DFT results

O in place of one Si atom 2.7 Å below the Si-terminated hexagonal MoSi2(10-11) surface (O relaxes off the site) was studied in BEEF-vdW on rescaled rev-vdW-DF2 geometries (remark: the same calculation in rev-vdW-DF2 missed its lab check on pure metals; metastable, as the impurity lies lower away from the site), where its ΔE for host + H2O(g) → host with O replacing one Si + H2(g) + Si(s) equals 2.39 eV and its ΔE_seg (this site minus the equivalent site at 4.5 Å depth) equals -0.83 eV.